First-principles data

Within PET-OMat-S (machine-learned potential), KScSTe [R3m, No. 160] is found to have a formation energy per atom of -1.48 eV atom⁻¹.
Within LDA, YSiGeNbSe8 [I-4m2, No. 119] is found to have a formation energy per atom of -0.60 eV atom⁻¹.
Experimentally, SiC (P63mc) has a formation enthalpy of -66.6 kJ/mol, or -0.345 eV/atom (4H). Within PBE+D3(BJ), 4H-silicon carbide (starting from P63mc structure 1) (remark: doubtful: it includes the strain energy of another functional's geometry) is found to have a formation energy per atom of -0.32 eV atom⁻¹.
Within PBEsol, La3ScC [Pm-3m, No. 221] is found to have a formation energy per atom of 0.11 eV atom⁻¹.